Computed values

At the HSE06 level, a (001)-oriented surface of LuAP (LuAP) (7.6 Å slab) shows a calculated bandgap of 4.86 eV.
According to HSE06, a neutral Pd antisite on the Sc site (PdSc) in MgScPdNi (space group F-43m) (32 atoms per supercell, pure elements as reference) (remark: doubtful: it includes the strain energy of another functional's geometry) has a formation energy E_f of 0.72 eV.
According to r2SCAN, a neutral C vacancy (VC) (site 3 of 5) in Ti₂Zr₂MoC₅ (space group R3m) (40 atoms per supercell, pure elements as reference) has a formation energy E_f of 1.28 eV.
According to HSEsol, ordered Rb₀.₅K₀.₅CaSb (space group P4mm) has an electron band mass of 0.23 m₀.
According to PBEsol, RhCo₃Ag₂ (space group P1) has a magnetic moment of 0.96 μB per atom.
At the PBEsol level, a (100)-oriented surface of FrAuI₂Cl (space group I4/mmm) (4.1 Å slab) shows an IP of 5.48 eV.
At the r2SCAN level, the (110) surface of Y2PtAl (space group P4/mmm) (12.5 Å film) shows an E_surf of 1.21 J m⁻².
At the HSE06 level, ordered Mg₀.₁₂₅Zn₀.₈₇₅Se₀.₁₂₅Te₀.₈₇₅ (space group Pmm2) shows a calculated bandgap of 2.18 eV.
According to HSE06, the (100) surface of YRh3P (space group I4mm) (7.9 Å film) has a density of states within about 0.2 eV of the Fermi energy of 0.340 states/eV per atom.
According to HSE06, SrCa₄Au₂ (space group P2₁/m) has a calculated bandgap of 0.00 eV.
At the HSE06 level, RbLaMo₂O₈ (space group P4/nnc) shows a calculated max. energy gap near E_F of 5.545 eV and a calculated HOMO-LUMO gap of 5.545 eV.
According to PBEsol, a neutral V-on-Ru antisite in VRuIr6 (space group P4/mmm) (32-atom cell, from the pure elements) has a formation energy E_f of -1.92 eV.
At the r2SCAN+SOC level, I on the Se site (ISe) in Cd₆SeTe₅ (space group P1) (1 of 4 replaced) (remark: doubtful: it includes the strain energy of another functional's geometry) shows a substitutional energy of 1.15 eV.
According to r2SCAN+rVV10, Al on the Fe site (AlFe) in L12 FePd₃ (space group Pm-3m) (1 of 8 replaced) has a density of states within about 0.4 eV of the Fermi energy of 0.676 states/eV per atom, a spin polarisation of the electronic states near the Fermi level of -35.93 %, a net magnetic moment of the simulation cell (spin only) of 31.05 μ_B and a maximum local spin moment of 3.567 μ_B.
At the MACE-MPA-0 (machine-learned potential) level, Y substituting for Ba in BaPtGaSn2 (space group I4mm) (1 in 5) shows a substitutional energy of 0.79 eV.
According to SevenNet-0 (machine-learned potential), Fe₆Co₃Pt₂Ni (space group P4mm) has a B_0 of 130 GPa.
According to PBEsol, Na on the Pt site (NaPt) (site 3 of 3) in tetragonal Pt₃Al (space group P4/mbm) (1 of 24 replaced) (remark: doubtful: a label or description may not fit the structure that was computed) has a substitutional energy of 1.20 eV.
At the HSE06 level, a (010)-oriented surface of Sr₅CaZn₆ (space group Cmmm) (8.0 Å slab) shows a vacuum work function of 2.68 eV.
According to PBEsol, Li₃NbO₄ (lithium orthoniobate) (space group Pmn2₁) (remark: doubtful) has a hole eff. mass (directional harmonic avg.) of 3.548 m₀.
According to r2SCAN+SOC, a neutral Al antisite on the Pt site (AlPt) (10-fold site) in CaPt₄Al₆ (space group P-6m2) (66 atoms per supercell, pure elements as reference) (remark: doubtful: it includes the strain energy of another functional's geometry) has a formation energy E_f of 1.86 eV.
At the MACE-MPA-0 (machine-learned potential) level, Ga₄BP₄Sb (space group R3m) shows a V/N of 20.4 Å^3/atom.
According to PET-MAD-S 1.6 (machine-learned potential), a neutral Zn vacancy (VZn) in ordered Cd₀.₅Zn₀.₅Se₀.₅Te₀.₅ (space group I2₁2₁2₁) (32 atoms per supercell, pure elements as reference) has a formation energy E_f of 2.61 eV.
According to HSE06+D3(BJ), Ti₃Sn₁₂S₁₅PSe₁₄ (space group P31m) has a calculated max. energy gap near E_F of 0.741 eV and a calculated HOMO-LUMO gap of 0.000 eV.
At the LDA level, As on the S site (AsS) (5-fold site) in CsPS₃ (space group Immm) (1 of 18 replaced) shows a calculated HOMO-LUMO gap of 0.113 eV.
According to rVV10, a neutral S antisite on the Se site (SSe) (next to 2 Hf and 1 Zr) in a sheet of Hf₂ZrS₂Se₄ (27 atoms per supercell, pure elements as reference) (remark: doubtful: it includes the strain energy of another functional's geometry) has a formation energy E_f of -0.63 eV.
According to r2SCAN, ordered In₀.₁₂₅Al₀.₈₇₅P₀.₅As₀.₅ (space group Pm) has a cell length a of 6.879 angstrom, a unit-cell edge length b of 3.970 angstrom and a c lattice constant of 13.06 angstrom.
At the PET-OMAD-S (machine-learned potential) level, a neutral Zr antisite on the Al site (ZrAl) (site 2 of 3) in Zr₂NiAl₈ (space group P4/mmm) (44 atoms per supercell, pure elements as reference) shows a formation energy E_f of 0.34 eV.
According to r2SCAN, Ti₅AlSb₂ (space group I4/mcm) has a cell length a of 10.46 angstrom, a c lattice constant of 5.210 angstrom, a ρ of 5.944 g/cm3, a nearest-neighbor distance averaged over all atoms of 2.709 angstrom and a closest atom–atom distance of 2.605 angstrom. In the lab, it shows a = 10.689, c = 5.367 Å (tetragonal).
According to PBEsol, a (001)-oriented surface of TiVN (space group P2₁/c) (8.6 Å slab) has an E_surf of 3.01 J m⁻².
According to rev-vdW-DF2, a (001)-oriented slab of BaSnBi₂ (thickness ≈ 9 Å, indices referred to the ordered cell, P substituted for the outermost Bi) has a calculated bandgap of 0.00 eV.
According to r2SCAN, a neutral native P interstitial (Pᵢ) in Sr₄PtPd₅P₆ (space group Immm) (32-atom supercell) has a density of states within about 0.4 eV of the Fermi energy of 0.322 states/eV per atom.
At the r2SCAN level, a (100)-oriented surface of Ta₆CrRu (space group I4/mmm) (4.5 Å slab) shows a vacuum work function of 4.57 eV.